Calculated properties

compound  symmetry  system  theory  remark  result
cubic SiC  F-43m, cubic  oxygen on the carbon sublattice at the C-core 30° Shockley partial dislocation, Burgers vector 1/6⟨112⟩, line along ⟨110⟩, glide plane (111), core structure: glide set, with its core atoms paired along the line, one defect per 12.3 Å of line  dielectric-dependent r2SCAN hybrid on r2SCAN geometries  the same calculation in r2SCAN missed its lab check in Si  defect–dislocation binding energy at midgap E_F, q = +1 at the core and q = +2 in the bulk, positive for attraction 2.98 eV
cubic AlAs  F-43m, cubic  Mg substituting for Al at the As core of a 30° Shockley partial, Burgers vector 1/6⟨112⟩, line along ⟨110⟩, glide plane (111), core structure: glide set, with its core atoms paired along the line, one defect per 16.1 Å of line  r²SCAN  this method missed its lab check in Si; includes the potential of a charged line, which depends on the cell  dislocation binding energy of the defect with charge -1, positive if attractive 0.56 eV
cubic GaSb  F-43m, cubic  O_i at the 30° Sb-core Shockley partial, Burgers vector 1/6⟨112⟩, line along ⟨110⟩, glide plane (111), core structure: glide set, with its core atoms paired along the line, one defect per 17.3 Å of line  dielectric-dependent r2SCAN hybrid on r2SCAN geometries  the same calculation in r2SCAN missed its lab check in Si; an electronic state is unsure  dislocation binding energy of the defect with charge 0, positive if attractive 0.62 eV
ZnO  P63mc  Al on Zn's site at the threading screw (c-type) dislocation, Burgers vector [0001], line along [0001], lowest core structure found, one defect per 10.4 Å of line  r²SCAN  this method missed its lab check in Si  dislocation binding energy of the defect with charge +1, positive if attractive 0.22 eV
GaAs  F-43m  Sn on Ga's site at the Ga core of the 30° Shockley partial, Burgers vector 1/6⟨112⟩, line along ⟨110⟩, glide plane (111), core structure: glide set, with its core atoms paired along the line, one defect per 16.0 Å of line  HSE06 on r2SCAN geometries  the same calculation in r2SCAN missed its lab check in Si; includes the potential of a charged line, which depends on the cell  defect–dislocation binding energy at E_F = E_V + 0.42 eV, positive for attraction 0.64 eV; defect–dislocation binding energy at E_F = E_V + 1.27 eV, positive for attraction 0.64 eV
cubic InP  F-43m, cubic  Mg substituting for In at the P core of a 30° Shockley partial, Burgers vector 1/6⟨112⟩, line along ⟨110⟩, glide plane (111), core structure: glide set, with its core atoms paired along the line, one defect per 16.7 Å of line  r²SCAN  this method missed its lab check in Si; includes the potential of a charged line, which depends on the cell  defect–dislocation binding energy at E_F = E_V + 0.49 eV, positive for attraction 0.38 eV; defect–dislocation binding energy at E_F = E_V + 0.99 eV, positive for attraction 0.38 eV
cubic ZnTe  F-43m, cubic  sulfur on the tellurium sublattice at the Te-core 30° Shockley partial dislocation, b = 1/6⟨112⟩, ξ ∥ ⟨110⟩, slip plane (111), lowest-energy core configuration found, one defect every 17.3 Å along the line  HSE06 on r2SCAN geometries  the same calculation in r2SCAN missed its lab check in Si  dislocation binding energy of the defect with charge 0, positive if attractive 0.28 eV
cubic Si  Fd-3m, cubic  interstitial Ge at the full screw dislocation core, Burgers vector 1/2⟨110⟩, line along ⟨110⟩, core structure: glide set, reconstructed with a double period, one defect per 15.4 Å of line  r²SCAN  this method missed its lab check  defect–dislocation binding energy at midgap E_F, q = 0 at the core and q = +2 in the bulk, positive for attraction 2.78 eV; dislocation binding energy of the defect with charge 0, positive if attractive 2.84 eV; dislocation binding energy of the defect with charge -1, positive if attractive 3.13 eV
cubic GaP  F-43m, cubic  sulfur on the phosphorus sublattice at the P-core 30° Shockley partial dislocation, Burgers vector 1/6⟨112⟩, line along ⟨110⟩, glide plane (111), core structure: glide set, with its core atoms paired along the line, one defect per 15.4 Å of line  dielectric-dependent r2SCAN hybrid on r2SCAN geometries  the same calculation in r2SCAN missed its lab check in Si; includes the potential of a charged line, which depends on the cell  defect–dislocation binding energy at midgap E_F, q = -1 at the core and q = +1 in the bulk, positive for attraction 1.14 eV
cubic BAs  F-43m, cubic  oxygen on the arsenic sublattice at the As-core 30° Shockley partial dislocation, Burgers vector 1/6⟨112⟩, line along ⟨110⟩, glide plane (111), core structure: glide set, with its core atoms paired along the line, one defect per 13.5 Å of line  r²SCAN  this method missed its lab check in Si; includes the potential of a charged line, which depends on the cell  dislocation binding energy of the defect with charge -1, positive if attractive 2.62 eV
hexagonal Co  P6_3/mmc, hexagonal  Pt_Co at a basal <a>-type edge dislocation, dislocation with 1/3⟨11-20⟩ Burgers vector on the (0001) slip plane, line parallel to ⟨1-100⟩, supercell length 8.7 Å per defect along the line  r2SCAN on RPBE geometries  this method missed its lab check in other metals; this method wrongly puts fcc cobalt below hcp  defect–dislocation binding energy, positive for attraction 0.15 eV
cubic Ge  Fd-3m, cubic  90° Shockley partial dislocation with an Ge interstitial, Burgers vector 1/6⟨112⟩, line along ⟨110⟩, glide plane (111), core structure: glide set, with the single-period reconstruction, one defect per 16.1 Å of line  r²SCAN  this method missed its lab check in Si; may include the metastable core's own relaxation  dislocation binding energy of the defect with charge 0, positive if attractive 2.31 eV
hexagonal GaN  P6_3mc, hexagonal  fluorine on the nitrogen sublattice at a threading edge dislocation with b = 1/3⟨11-20⟩, Burgers vector 1/3⟨11-20⟩, line along [0001], glide plane (1-100), core structure: 8 ring, one defect per 10.4 Å of line  r²SCAN  this method missed its lab check in Si; the clean core has a lower form, which was corrected for; the core shifts or is rebuilt, so it depends on the defects' spacing  defect–dislocation binding energy at E_F = E_V + 0.5 eV, positive for attraction 1.96 eV; defect–dislocation binding energy at E_F = E_V + 2.03 eV, positive for attraction 5.14 eV
hexagonal AlN  P6_3mc, hexagonal  Ge_Al at the perfect basal screw dislocation, Burgers vector 1/3⟨11-20⟩, line along ⟨11-20⟩, core structure: shuffle set, in the middle of a six-membered ring, one defect per 12.4 Å of line  HSE06 on r2SCAN geometries  the same calculation in r2SCAN missed its lab check in Si  defect–dislocation binding energy at E_F = E_V + 0.27 eV, positive for attraction 0.12 eV; defect–dislocation binding energy at E_F = E_V + 5.28 eV, positive for attraction 2.12 eV